Calculated properties

DFT (LDA) predicts that trigonal LaYSc2O6 [P-3m1] (+3% equibiaxial strain in (10-10)) has an electron effective mass of 0.95 m_e.